Formula	Space group	lab value	Theory	ΔHf [eV atom⁻¹]
MgZn3O4	P63mc	-	r2SCAN	-1.95
Co₃Mg₂Ge	P6₃/mmc, No. 194	-	r2SCAN	-0.14
Pt₈Ge₅As₃Se₈	P1, No. 1	-	r2SCAN	-0.53
PtSnF6	R-3	-	r2SCAN	-2.01
Au₂Ta₆C₃	R3̄m, No. 166	-	r2SCAN	-0.55
Cu₄Te₅Se	Pmmn, No. 59	-	r²SCAN+rVV10	-0.01
CoCuO₂	C2/m, No. 12	-	r²SCAN+U	-1.01
CuV3O9	P-6c2	-	r2SCAN	-2.04
Ga₈In₇Hf₂₄B₂₄	P321, No. 150	-	r2SCAN	-0.75
MgZn2O3	P61	-	r2SCAN	-2.06
Zn₂LiBO₄	I4̄2m, No. 121	-	r2SCAN	-2.07
Mn₅Y₆CaO₁₈	P2₁, No. 4	-	r²SCAN+U	-3.08
TaHfBiO₆	Pna2₁, No. 33	-	r2SCAN	-2.87
Nd₂Cs₂Se₃S	R3̄m, No. 166	-	r²SCAN+rVV10	-2.05
CoTe3	Im-3	-	r²SCAN+rVV10	-0.01
ZnCu₂SiO₄	Pc, No. 7	-	r²SCANh	-1.66
NbTi₄N₅	I4/m, No. 87	-	r2SCAN	-1.78
Zn₂Rb₂SbAs	Pmmn, No. 59	-	r²SCAN+rVV10	-0.52
LiPd2Si	Fm-3m	-	r2SCAN	-0.68
Sb₇O₆F₃	R3m, No. 160	-	r²SCAN+rVV10	-1.36
Al₄IrRa	Pmma, No. 51	-	r2SCAN	-0.53
MgWO4	P-1	MgWO4 (P2/c): formation enthalpy = -1517 kJ/mol (298 K)	r2SCAN	-2.60
Rh₂BeS₄	Fd3̄m, No. 227	-	r2SCAN	-0.73
yttrium digermanate	C2/m, No. 12	-	HSE06	-2.72
Zr₂InN₂	R3m, No. 160	-	r2SCAN	-1.41
Y₅Ge₄Te	Pmmn, No. 59	-	PBEsol	-1.06
Ga₆Sr₅O₁₄	Cmc2₁, No. 36	-	r2SCAN	-2.56
Pt₂Ir₂RhV	C2/m, No. 12	-	r2SCAN	-0.36
ZrMg₂Te₄	P2/m, No. 10	-	r²SCAN+rVV10	-0.97
Ca₃N₂₂	Cmmm, No. 65	-	r2SCAN	-0.18
dichromium pentoxide	Pnma, No. 62	-	r²SCAN+U	-1.73
Sc₈C₃N	R3̄m, No. 166	-	r2SCAN	-0.80